Computed values

Formula; Case; Theory; Remark; Segregation energy at the most stable site, relative to a substitutional site in bulk Cu (negative = favorable segregation) [eV]
S solute in the Σ19 (331)/[1-10] symmetrical tilt grain boundary of fcc Cu; 1 solute atom per 1.11 nm²; GGA-PBEsol; the same calculation in r2SCAN missed its lab check; -0.63